HfCuAl in P4/nmm / SevenNet-l3i5 (machine-learned potential) / energy of formation: -0.3 eV/atom
RbLiCdTe₂ in I4̄m2 / LDA / energy of formation: -0.9 eV/atom
Hf2CuNi3Al2 in P-4m2 / PBEsol / energy of formation: -0.6 eV/atom
SrCaTi₂N₄ in P4mm / r2SCAN / energy of formation: -1.7 eV/atom